Calculated properties

Formula & Symmetry & System & Functional & Remark & Result & expt. \\
\hline
Nb4CN3 & P-3m1 & - & PET-OMat-S (machine-learned potential) & - & ΔE vs. P-6m2 order -69.86 meV atom⁻¹ & - \\
MgZn3S3Se & R3m & +0.5% uniaxial strain along [1-100] & PET-OMAD-S (machine-learned potential) & - & volume per atom 20.8 Å³ per atom & - \\
Ni3In2Bi2 & C2/m, #12 & ε_biax = -1.2% in the (010) plane & PBE & - & density of states within about 0.2 eV of the Fermi energy 0.503 states/eV per atom & - \\
YLuGa2O6 & I-42m & - & PBE & - & volume per atom 11.1 Å³ per atom & - \\
3C-SiC & - & - & PBE & - & a-axis lattice constant 4.380 Å; ρ_calc 3.170 g/cm³; ⟨d_NN⟩ 1.896 Å; minimum distance from C to its nearest neighbors 1.896 Å; d_max from C to its first coordination shell 1.896 Å & a = 4.36 Å (3C, 300 K), density = 3.2 g/cm³ (β, powder) \\
Na2BiSbO6 & R3 & +2% biaxial strain in the (0001) plane & PBE & - & average in-plane stress (tensile positive) 4.352 GPa & - \\
CdFeSe2 & Cm & +1.5% shear strain between [001] and [010] & PBEsol & - & highest spin moment of any atom 2.961 Bohr magnetons; strain energy 0.186 meV atom⁻¹; shear stress 0.205 GPa & - \\
ordered Ta0.5Nb0.5As & Imm2, #44 & ε_biax = +1% in the (001) plane, all other strains zero & r2SCAN & - & strain energy 4.569 meV atom⁻¹; average in-plane stress (tensile positive) 4.313 GPa & - \\
ordered Sn0.5Si0.5C & P3m1, #156 & - & GLLB-SC & - & electron effective mass m* 0.38 m_0 & - \\
σ-Ni2P2O7 & P21/c, #14 & - & PBE+U & - & magnetic moment 0.00 μB/atom & - \\
RuCoAl2 & P4/mmm, #123 & ε_biax = -1.6% in the (001) plane & SevenNet-l3i5 (machine-learned potential) & without LO-TO splitting & highest optical phonon frequency at Γ 341 cm^-1 & - \\
ordered AgTa0.5Nb0.5O3 & R-3, #148 & - & PBE & doubtful: it includes the strain energy of another functional's geometry & formation energy per atom -1.94 eV/atom & - \\
KScZr2O6 & Pmm2, #25 & under 12 GPa pressure & r2SCAN & - & volume per atom 13.0 Å³ per atom & - \\
ThIr2Si2 & P4/nmm, #129 & ε_biax = +1.5% in the (001) plane & r2SCAN & - & lowest optical phonon frequency at Γ (imaginary shown as negative) 73.30 cm^-1 & - \\
Pb4Sn3Te7 & C2/m, #12 & +2% [100] uniaxial strain & MACE-MPA-0 (machine-learned potential) & - & strain energy 2.921 meV atom⁻¹; uniaxial stress (tension positive) 1.348 GPa & - \\
Ba2LaFe3O9 & P-3m1, #164 & under 2.5 GPa pressure & PBE & - & density of states within about 0.4 eV of the Fermi energy 0.292 states/eV per atom; degree of spin polarisation around E_F -41.71 %; highest spin moment of any atom 2.853 Bohr magnetons & - \\
YSc2InN4 & Cmme & - & PBE & doubtful: it includes the strain energy of another functional's geometry & ΔE vs. I-4m2 order -5.732 meV atom⁻¹ & - \\
ordered Zr0.5Ti0.5SbBr & - & nanosheet, using the ZrTiAs2Br2 cell parameters & LDA & - & work function Φ 4.91 eV & - \\
AlBNAs & Pmm2, #25 & - & PET-OMat-S (machine-learned potential) & - & bulk modulus B_0 118 GPa & - \\
PdAu2InSn & P3m1, #156 & - & PET-OMat-S (machine-learned potential) & - & formation energy per atom -0.22 eV/atom & - \\
GeSb2S4 & R-3m & - & rev-vdW-DF2 & - & density of states within about 0.2 eV of the Fermi energy 0.411 states/eV per atom; E − E(R3m) 173.3 meV atom⁻¹ & - \\
CsCdF2I & Pmmm & - & PBE & - & calculated E_g 2.17 eV & - \\
CuF2 & - & nanosheet, isotropic in-plane strain of -1.2% & rSCAN & - & magnetic moment 0.33 μB/atom & - \\
K2CuAs & Cmcm & at 3 GPa & r2SCAN+D3(BJ) & - & electron effective mass m* 0.39 m_0 & - \\
LiPdAl2 & Fm-3m, #225 & - & MACE-MPA-0 (machine-learned potential) & without LO-TO splitting & highest optical phonon frequency at Γ 430 cm^-1 & - \\
RuCoSn2 & P21, #4 & - & SevenNet-0 (machine-learned potential) & - & lowest optical phonon frequency at Γ (imaginary shown as negative) 40.82 cm^-1 & - \\
tetragonal TlSe & - & - & PBE & - & VRH shear modulus G 8.96 GPa; VRH Young's modulus 23.60 GPa; C11 31.95 GPa; C12 14.72 GPa; C13 11.41 GPa & - \\
BaAlSiH & P3m1, #156 & - & rSCAN & doubtful & harmonic average of the effective mass of holes over crystal directions 0.799 m_0 & - \\
InB2N3 & Cmcm, #63 & under 4 GPa pressure & rev-vdW-DF2 & - & electron effective mass m* 0.49 m_0 & - \\
ordered ZnSe0.5Te0.5 & P3m1, #156 & ε_biax = -0.75% in the (11-20) plane & Stillinger-Weber (force field) & without LO-TO splitting & highest optical phonon frequency at Γ 317 cm^-1 & - \\
La4Mn3O10 & I4/mmm & - & PBE+U & - & magnetic moment 0.77 μB/atom & - \\
RuPdSi4 & P4/mmm & - & AM05 & - & density of states within about 0.2 eV of the Fermi energy 0.358 states/eV per atom & - \\